When VYO4 (I41/amd) is measured, the density is 4.22 g/cm³ (298 K) and a = 7.12, c = 6.29 Å (zircon). r²SCAN predicts that VYO₄ (space group I4₁/amd) has a crystallographic density D_x of 4.229 g/cc, a mean nearest-neighbour distance of 1.810 Å, a unit-cell parameter a of 7.131 Å, a lattice constant c of 6.297 Å and a mean interatomic distance between yttrium and its 8 nearest neighbouring atoms of 2.370 Å.

HSE06 predicts that Ta₂Y₄LaO₁₂ (space group Cm) has a formation enthalpy of -3.4 eV per atom.

r²SCAN predicts that Bi₂Ca₂O₇ (space group P1̄) (remark: without LO-TO splitting) has a highest-frequency Γ mode without LO–TO splitting of 682 1/cm.

PBEsol gives Al₂AsSb (space group P3m1) (remark: doubtful: the gap is so narrow that the bands may be inverted) a reciprocal of the direction-averaged inverse hole effective mass of 0.221 mₑ.

PBEsol predicts that Cd₄S₃Se (space group Cm) has a minimum optical phonon frequency ω_min at the Γ point (imaginary modes negative) of 37.21 1/cm.

r²SCAN gives TaCu₃S₂Te₂ (space group Cmm2) a G_H of 24.90 GPa, an E_VRH of 61.32 GPa, a Poisson's ratio ν_H in the Hill approximation of 0.231, a polycrystalline longitudinal elastic wave velocity v_l of 3.421 km/s and a polycrystalline transverse sound velocity of 2.022 km/s.

PET-OMAD-S (machine-learned potential) predicts that Cu₄ScLi (space group F4̄3m) has a polycrystalline longitudinal elastic wave velocity v_l of 5.047 km/s, a polycrystalline transverse sound velocity of 2.664 km/s and a Debye temperature from elastic constants of 371.4 K.

WC gives Sr2PtAu (space group P4/mmm) a formation enthalpy of -0.7 eV per atom.